Task: estimate the PBE0-D3(BJ)//ωB97X-D3(BJ) result for the gas-phase silylation Rh(acac)(cod) + Si2H6 → Rh(SiH3)(cod) + SiH3OC(CH3)(CHC(CH3)(O)) (acac: acetylacetonate, cod: 1,5-cyclooctadiene) (remark: not checked against measurements; a far lower saddle may exist).
Answer: enthalpy of the singlet transition state for step 1 of 2 relative to the separated reactants at 298 K 42.7 kJ/mol

Task: estimate the PBE0-D3(BJ)//ωB97X-D3(BJ) result for the gas-phase protolysis Ru(CH3)Cp(CO)2 + HCl → RuCpCl(CO)2 + CH4 (remark: the same calculation in ωB97M-V missed its lab check on activation energies; one step's saddle wasn't found in DFT).
Answer: enthalpy of the singlet transition state for step 1 of 2 relative to the separated reactants at 298 K 78.0 kJ/mol

Task: estimate the PW6B95-D3(BJ)//ωB97X-D3(BJ) result for the gas-phase ligand exchange TiBr4 + Al(C2H5)3 → Ti(C2H5)Br3 + Al(C2H5)2Br (remark: not checked against measurements).
Answer: enthalpy of the singlet transition state for step 1 of 2 relative to the separated reactants at 298 K -29.7 kJ/mol

Task: estimate the PBE0-D3(BJ)//ωB97X-D3(BJ) result for the gas-phase ligand exchange Ir(Me-amd)(CO)2 + BH3 → IrH(CO)2 + BH2N(C(CH3)(NCH3))(CH3) (Me-amd: N,N'-dimethylacetamidinate) (remark: not checked against measurements).
Answer: enthalpy of the singlet transition state for step 2 of 2 relative to the separated reactants at 298 K -165.0 kJ/mol

Q: What does PW6B95-D3(BJ)//ωB97X-D3(BJ) give for the gas-phase reaction between OsO4 and BH3 yielding the addition product OsH(O)3(BH2O) (remark: not checked against measurements; DFT didn't confirm the whole path)?
A: The enthalpy of the singlet transition state for step 2 of 2 relative to the separated reactants at 298 K is -15.8 kJ/mol.

Q: What does PBE0-D3(BJ)//ωB97X-D3(BJ) give for the ligand-exchange pathway from BCl3 + AlI3 to BCl2I + AlClI2 in the gas phase (remark: not checked against measurements)?
A: The enthalpy of the singlet transition state for step 1 of 2 relative to the separated reactants at 298 K is -20.5 kJ/mol.

Task: estimate the PW6B95-D3(BJ)//ωB97X-D3(BJ) result for the gas-phase reaction Al(CH3CH(CH3)O)(CH3)2 + Si(OH)3(Si(OH)3) → Al(Si(OH)3)(CH3)2 + Si(OH)3(OCH(CH3)2) (second reactant: a molecular model of an oxygen vacancy, which is an Si-Si bond; surface modeled: silica) (remark: not checked against measurements; another of the model's groups binds in the highest saddle, which may lie too low).
Answer: enthalpy of the singlet transition state for step 2 of 2 relative to the separated reactants at 298 K -38.0 kJ/mol

Task: estimate the ωB97M-V//ωB97X-D3(BJ) result for the gas-phase ligand exchange ScCp3 + Al(CH3)3 → Sc(CH3)Cp2 + Al(CH3)2Cp (remark: not checked against measurements).
Answer: enthalpy of the singlet transition state for step 1 of 2 relative to the separated reactants at 298 K -7.6 kJ/mol

Q: What does r2SCAN-D4//ωB97X-D3(BJ) give for the gas-phase ligand exchange Co(acac)2 + BH3 → CoH(acac) + BH2OC(CH3)(CHC(CH3)(O)) (acac: acetylacetonate) (remark: not checked against measurements)?
A: The transition-state enthalpy at 298 K (relative to the separated reactants, quartet path, step 1 of 2) is -85.1 kJ/mol.

Q: What does PBE0-D3(BJ)//ωB97X-D3(BJ) give for the gas-phase reaction Ru(C2H5)Cp(CO)2 + cyclo[CH2SiH2CH2SiH2] → Ru(CH2SiH2CH2SiH2CH2CH3)Cp(CO)2 (second reactant: a molecular model of a carbosilane ring of two Si; surface modeled: a low-k organosilicate) (remark: not checked against measurements; part of the path wasn't followed, so the barrier may be higher)?
A: The enthalpy of the singlet transition state for step 2 of 2 relative to the separated reactants at 298 K is 174.1 kJ/mol.

Task: estimate the PBE0-D3(BJ)//ωB97X-D3(BJ) result for the gas-phase ligand exchange Co(CH2CHCH2)(CO)3 + BH3 → CoH(CO)3 + BH2CH2CHCH2 (remark: not checked against measurements).
Answer: enthalpy of the singlet transition state for step 1 of 2 relative to the separated reactants at 298 K 37.9 kJ/mol

Task: estimate the r2SCAN-D4//ωB97X-D3(BJ) result for the ligand-exchange pathway from TiI4 + Al(C2H5)3 to Ti(C2H5)I3 + Al(C2H5)2I in the gas phase (remark: not checked against measurements).
Answer: enthalpy of the singlet transition state for step 2 of 2 relative to the separated reactants at 298 K 13.3 kJ/mol

Q: What does r2SCAN-D4//ωB97X-D3(BJ) give for the ligand-exchange pathway from MoOF4 + AlH3 to MoH(O)F3 + AlH2F in the gas phase (remark: not checked against measurements)?
A: The enthalpy of the singlet transition state for step 2 of 2 relative to the separated reactants at 298 K is -109.7 kJ/mol.

Q: What does r2SCAN-D4//ωB97X-D3(BJ) give for the gas-phase oxidative addition WCp2 + SiH4 → WH(SiH3)Cp2 (remark: the same calculation in ωB97M-V missed its lab check on activation energies; part of the path wasn't followed, so the barrier may be higher; strong spin-orbit coupling is left out)?
A: The transition-state enthalpy at 298 K (relative to the separated reactants, triplet path) is 33.8 kJ/mol.

Q: What does PW6B95-D3(BJ)//ωB97X-D3(BJ) give for the gas-phase ligand exchange Ru(EtCp)(dmpd) + AlH3 → RuH(dmpd) + AlH2(EtCp) (dmpd: 2,4-dimethylpentadienyl) (remark: not checked against measurements; one step's saddle wasn't found in DFT)?
A: The enthalpy of the singlet transition state for step 1 of 2 relative to the separated reactants at 298 K is 32.6 kJ/mol.

Q: What does PBE0-D3(BJ)//ωB97X-D3(BJ) give for the gas-phase ligand exchange SiF4 + Al(CH3)2Cl → SiClF3 + Al(CH3)2F (remark: not checked against measurements)?
A: The enthalpy of the singlet transition state for step 2 of 2 relative to the separated reactants at 298 K is 13.1 kJ/mol.

Task: estimate the ωB97M-V//ωB97X-D3(BJ) result for the gas-phase ligand exchange Rh(cod)Cp + Al(CH3)3 → Rh(CH3)(cod) + Al(CH3)2Cp (cod: 1,5-cyclooctadiene) (remark: not checked against measurements).
Answer: enthalpy of the singlet transition state for step 1 of 2 relative to the separated reactants at 298 K 64.6 kJ/mol

Task: estimate the PBE0-D3(BJ)//ωB97X-D3(BJ) result for the gas-phase oxidative addition RuH2(PF3)3 + H2 → RuH4(PF3)3 (remark: the same calculation in ωB97M-V missed its lab check on activation energies).
Answer: enthalpy of the singlet transition state for step 2 of 2 relative to the separated reactants at 298 K -65.3 kJ/mol

Q: What does ωB97M-V//ωB97X-D3(BJ) give for the gas-phase reaction between RhH(CO)4 and SiH2 yielding the insertion product Rh(SiH3)(CO)4 (remark: this method missed its lab check on activation energies; a lower saddle may exist)?
A: The enthalpy of the singlet transition state for step 1 of 2 relative to the separated reactants at 298 K is -36.8 kJ/mol.

Q: What does r2SCAN-D4//ωB97X-D3(BJ) give for the gas-phase silylation Rh(hfac)(CO)2 + Si2H6 → Rh(SiH3)(CO)2 + SiH3OC(CF3)(CHC(CF3)(O)) (hfac: hexafluoroacetylacetonate) (remark: not checked against measurements)?
A: The enthalpy of the singlet transition state for step 2 of 2 relative to the separated reactants at 298 K is 94.0 kJ/mol.

Task: estimate the PW6B95-D3(BJ)//ωB97X-D3(BJ) result for the gas-phase reaction Hf(CH3O)3Cp + Si(NH2)4 → Hf(CH3O)2(NH2)Cp + Si(NH2)3(OCH3) (second reactant: a molecular model of an amino group; surface modeled: silicon nitride) (remark: not checked against measurements; another of the model's groups binds in the highest saddle, which may lie too low).
Answer: enthalpy of the singlet transition state for step 2 of 2 relative to the separated reactants at 298 K -20.1 kJ/mol

Task: estimate the ωB97M-V//ωB97X-D3(BJ) result for the gas-phase conversion of WCl5 to W(NH2NH)Cl4 via protonolysis by N2H4 with release of HCl (remark: this method missed its lab check on activation energies; a lower saddle may exist; a far lower saddle may exist; strong spin-orbit coupling is left out).
Answer: transition-state enthalpy at 298 K (relative to the separated reactants, doublet path, step 2 of 2) -49.8 kJ/mol

Q: What does ωB97M-V//ωB97X-D3(BJ) give for the gas-phase silylation RhCp(CO)2 + SiH4 → Rh(SiH3)(CO)2 + CpH (remark: not checked against measurements; a lower saddle may exist)?
A: The enthalpy of the singlet transition state for step 1 of 2 relative to the separated reactants at 298 K is 130.6 kJ/mol.

Q: What does PBE0-D3(BJ)//ωB97X-D3(BJ) give for the formation of CoH(CH2CHCH2)(SiH3)(CO)2 from Co(CH2CHCH2)(CO)2 and SiH4 by gas-phase oxidative addition (remark: the same calculation in ωB97M-V missed its lab check on activation energies; part of the path wasn't followed, so the barrier may be higher)?
A: The enthalpy of activation at 298 K measured from the separated reactants along the singlet path is -14.1 kJ/mol.